Computed values

r2SCAN, static, by perturbation theory predicts that lithium orthovanadate (Li₃VO₄) (No. 31) has a static Kurtz–Perry coefficient dKP of 1.51 pm/V and a directional maximum of static d_SHG for like polarizations of 2.16 pm/V.